DFT results

diamond cubic silicon (space group Fd3̄m), Tc interstitial (Tcᵢ), charge 0, spin 1/2, about D2d symmetry, nucleus: Si with 4 Si at 2.33 to 2.36 Å, 4.78 Å from the atom with the most spin, mean of 4 alike; HSE06 (remark: sensitive to the k-mesh); spin-up minus spin-down electron count in the atom's Voronoi cell: 0.004 electrons; s-projected spin magnetization within the atom's PAW sphere: -0.001 electrons; l = 1 component of the spin population in the atom's PAW sphere: -0.003 electrons; Nd↑ − Nd↓ in the atom's PAW sphere: 0.002 electrons
InGaZnO₄ (amorphous, low density, 5.24 g/cm³), metal atom (of those within 4 Å) whose 1s level changes most at an O vacancy (charge +2); HSE06 on r2SCAN geometries (remark: such values missed their lab check, which had only other elements; a learned potential made the glass; some sites aren't minima in HSE06; some sites include a lasting rearrangement of the glass); average absolute ¹¹⁵In quadrupole coupling constant C_Q over 5 sites occupied by In: 414 MHz; smallest ¹¹⁵In NMR quadrupolar coupling magnitude C_Q among 5 sites where the atom in question is indium: 302 MHz; largest ¹¹⁵In NMR quadrupolar coupling magnitude C_Q among 5 sites where the atom in question is indium: 703 MHz; spread (1 s.d.) in the absolute value of the nuclear quadrupole coupling constant C_Q of ¹¹⁵In among 5 sites where the atom is indium: 166 MHz
amorphous In-Ga-Zn-O (In:Ga:Zn = 2:2:1), O atom (bonded to 1 In, 1 Ga and 2 Zn at 1.91 to 2.16 Å), undefected host, quenched structure no. 6; LAK on r2SCAN geometries (remark: such values missed their lab check; a learned potential made the glass); C_Q(¹⁷O): 1.71 MHz
clean (0001) face of Al₂O₃ in the alpha phase, N atom (bonded to 2 C and Si, and to Al of the surface; one of 2 alike) of intact adsorbed SiMe2(NMe2)2, adsorbed at an areal density of 0.73/nm²; HSE06 ΔSCF on r2SCAN+rVV10 geometries (remark: not checked against measurements; at best metastable, as a reacted form is lower); N 1s XPS chemical shift vs. N bonded to 2 C and one Si in gas-phase BDMADMS: 1.68 eV
AlN(101̄0) from a bare start, with 4.3 N per nm² substituted, each by 3 Br, removal of one surface atom as AlBr3(g), A = 0.93 nm² per surface cell; HSE06//r2SCAN+rVV10 (remark: not checked against measurements; a rebuilt layer, which a real surface needn't reach; an upper bound); lowest-energy removal cost among the sites examined, any ligands taken off the surface: 0.08 eV
Si-doped m-HfO₂ (P21/c), 6.25 cat% Si, on a (111) polar-phase template at -3% epitaxial strain, in its own energetically favored orientation, one Hf₃₀Si₂O₆₄ quasirandom configuration; r2SCAN+rVV10 (remark: the monoclinic phase is strongly distorted); density: 9.974 g cm⁻³; effective IR-active phonon frequency: 320 1/cm
amorphous InZnO_x (In/Zn = 1/2), Zn atom (bonded to 4 O; 2.54 Å from the defect) at an O vacancy (charge 0; the missing O was bonded to 1 In and 3 Zn; nearest metals In at 1.9 Å, Zn at 2.0 Å, Zn at 2.5 Å, Zn at 2.6 Å and Zn at 3.3 Å); r²SCAN (remark: not checked against measurements; a learned potential made the glass; the structure isn't a minimum in HSE06; includes a lasting rearrangement of the glass; with the core hole its sign may differ); initial-state Zn 1s binding energy relative to the average for zinc in the defect-free film: 0.59 eV; ΔEB(Zn 1s, initial state) with respect to the same site in the defect-free cell: 0.52 eV
gaseous Se(NHMe)2⁻, doublet, in loosely held pieces, anion of: bis(methylamido)selenium; ωB97X-D3(BJ) (remark: the ion is at best metastable); d_min(Se–N): 1.926 Å
initially bare anatase TiO₂(101) surface at an adsorbed HCl coverage of 0.9 nm⁻², A = 1.16 nm² per surface cell; r2SCAN+rVV10 (remark: from a provisional projection); mean Cl-Ti ICOHP for added chlorine bonded to 1 Ti: -4.01 eV; avg. Cl-Ti bond order from ICOBI, added Cl on 1 Ti: 0.81
amorphous InZnO_x (In/Zn = 1/1), Zn atom (bonded to 4 O; 2.36 Å from the defect) at interstitial H (charge -1; as a hydroxyl; nearest metals Zn at 2.4 Å, Zn at 2.4 Å, Zn at 2.5 Å, In at 2.7 Å and In at 3.0 Å); LAK on r2SCAN geometries (remark: such values missed their lab check; a learned potential made the glass; it may ionize in a larger cell; metals trap two of the electrons, and in HSE06 such forms are almost never as stable as charge +1); ⁶⁷Zn NQCC (C_Q): 41.5 MHz
bare tungsten(110), reaction [C2H5O]* + Mo(NtBu)2(NMe2)2 → NMe2* + [C2H5O]Mo(NtBu)2(NMe2) (Mo(NtBu)2(NMe2)2 = bis(tert-butylimido)bis(dimethylamido)molybdenum) at a full inhibitor layer of ethanol (bound by EtOH → C2H5O* + ½ H2; 6.7 per nm²), less one molecule per cell,, slab cell with a surface area of 1.48 nm²; r2SCAN+rVV10 (remark: an inhibitor lifts off the surface, over an unknown barrier; an unconfirmed saddle; the reference layer relaxed to a lower form); transition-state Mo–O distance (reacting atoms): 1.98 Å; transition-state Mo–N distance (reacting atoms): 2.84 Å; transition-state N–W distance (reacting atoms): 2.88 Å
Si on the Co sublattice at the coincidence-site interface of B20 CoSi(001) and O-terminated α-quartz SiO₂(0001), most stable site, one antisite atom per 1.54 nm², matched at 8:7 surface cells, rotated by 0°, SiO₂ strained by 2.9% and 1.8%; r²SCAN (remark: an idealized interface, with no sites tried inside the SiO2; the partner has distorted; the host has moments that may be an artifact; the interface was relaxed in a higher electronic state); shortest Si-Co bond length at the antisite atom: 2.21 Å; d_min(Si-Si) from the antisite atom: 2.56 Å; AIM charge of the Si antisite: 0.36 e; atomic volume of the Si antisite from Voronoi tessellation: 12.2 Å³
H-passivated 4H-SiC(0001) surface with bilayer steps, reaction SiH2(g) + H* → SiH3* (insertion in a surface bond) at a surface C atom at a step's edge, lateral cell area of 2.62 nm²; r2SCAN+rVV10 (remark: a structure isn't fully relaxed); zero-point energy correction to the transition-state energy relative to the separated reactants: 0.02 eV; zero-point correction to E_ads before reaction: 0.05 eV; change in zero-point energy from the separated reactants to the product: 0.12 eV
gaseous SiCl3(NCO), name: trichloro(isocyanato)silane; ωB97M-V//ωB97X-D3(BJ); proportion of Cl 3p character in the extra electron's orbital in the optimised anion structure: 38 %; proportion of Si 3s character in the extra electron's orbital in the optimised anion structure: 29 %; proportion of Si 3p character in the extra electron's orbital in the optimised anion structure: 24 %; excess-electron orbital weight outside the occupied free-atom shells (relaxed anion): 5 %; rms radius of the added electron's orbital at the anion equilibrium geometry: 2.1 Å
TaC (space group Fm-3m), Si migration by the vacancy mechanism, on C's site, paired with a vacancy of C; r²SCAN; Bader charge on Si at the saddle point: 0.80 e; m_Si at the TS: 0.0 Bohr magnetons; relaxation volume ΔV_rel at the transition state: 14.5 Å³; nearest silicon-carbon distance at the transition state: 1.96 Å; nearest silicon-tantalum distance at the transition state: 2.28 Å
amorphous In-Ga-Zn-O (In:Ga:Zn = 1:4:1), Ga atom (neighbours O at 1.93, 1.96, 1.98 and 2.04 Å; nearest metal Ga at 2.81 Å; 1.82 Å from the defect) with the most spin in its sphere at an O vacancy (charge +1; the missing O was bonded to 1 In, 2 Ga and 1 Zn; nearest metals Ga at 1.8 Å, In at 2.3 Å, Zn at 2.7 Å, Ga at 2.8 Å and Zn at 3.2 Å); HSE06 on r2SCAN geometries (remark: not checked against measurements; a learned potential made the glass; this method's Ga and In couplings were 30 to 70% too small in two measured radicals; the isotropic part lacks core polarization; this form is never the stable one in HSE06); ⁶⁹Ga isotropic HFC constant: 1832 MHz; ⁶⁹Ga principal hyperfine coupling (smallest in magnitude): 1771 MHz; principal ⁶⁹Ga hyperfine coupling constant of intermediate magnitude: 1773 MHz; gallium-69 principal hyperfine parameter A of largest magnitude: 1950 MHz
gas-phase negative ion formation via e⁻ + CrS₂ → CrS⁻ + S; CCSD(T)//ωB97X-D3(BJ) (remark: not checked against measurements; some of this molecule's thresholds have a large triples correction); thermochemical reaction threshold ΔE(0 K): 1.66 eV
Fe lattice-matched in-plane to an Mo(100) substrate; r2SCAN+rVV10; lattice mismatch strain with respect to the film's own bcc (100) (positive for a film in tension): 10.1 %
clean (010) face of orthorhombic NiSi (Pnma, shortest axis b), surface Si atom (bonded to 4 Ni and Si, and to P of the adsorbate; 0.1 Å above the adsorbate-free surface's top heavy atom; one of 2 alike) beside reacted PH3 (split into PH2 (on Si) and H (on Si)), adsorbed at an areal density of 0.89/nm²; r2SCAN ΔSCF on r2SCAN+rVV10 geometries (remark: its lab check passed, but had no case like this; the thin slab distorts; the surface is metastable, as it has a lower form; other products may be lower); BE(Si 2p3/2) relative to the Fermi edge with single-line experimental calibration: 99.48 eV; ΔBE(Si 2p3/2) vs. the substrate peak: -0.09 eV; initial-state contribution to the substrate-referenced silicon 2p3/2 binding-energy shift: -0.11 eV; final-state (screening) contribution to the Si 2p3/2 binding energy shift from the substrate line: 0.02 eV
gaseous CH2FCH; ωB97M-V//ωB97X-D3(BJ) (remark: not checked against measurements; a ground state's spin is unsure); adiabatic EA (anion relaxes to weakly associated fragments): 2.02 eV
decomposition of adsorbed cyclo[C(CC)CCCHCHCH] to adsorbed cyclo[CCCCHCHCH] and adsorbed C2 on Ru(101̄5); optB88-vdW//rev-vdW-DF2 (remark: the same calculation in rev-vdW-DF2 missed its lab check); energy barrier for the surface reaction from the adsorbed initial state: 1.38 eV
(2×1)-reconstructed Si₀.₅Ge₀.₅(100) with each dimer atom capped by one Cl, AsH3 adsorbed, cell footprint 1.22 nm², gas pressure set to 10 Pa; transition-state theory on rev-vdW-DF2//r2SCAN+rVV10 (remark: not checked against measurements; one random arrangement of the alloy); lg θeq for molecular adsorption at 250 °C, with no reactions considered: -9.1
H-decorated In vacancy near the interface of amorphous HfO₂ on amorphous In₂O₃, 3.0 Å deep in a-In₂O₃, measured from interface 1; r²SCAN (remark: one site in one model; includes a wider rearrangement of the stack; not checked against measurements); binding energy of H relative to a free H atom (positive if bound), Fermi level at the CBM of amorphous In₂O₃: 6.35 eV
alpha-quartz silica, pair made of Si-site B and Si-site As (B(Si)–As(Si)), charge 0, C1 symmetry, local vibrational mode: the 3rd highest of 3, in a phonon gap; HSE06 at r2SCAN's lattice (remark: its lab check passed, but had no case like this; the structure may be metastable in r2SCAN); harmonic wavenumber ν̃: 949 1/cm